Computed values

Formula; Space group; Theory; Remark; Highest-frequency Γ mode without LO–TO splitting [cm⁻¹]
intermetallic TaVCu6Zn4; I4/mmm; r2SCAN meta-GGA; without LO-TO splitting; 280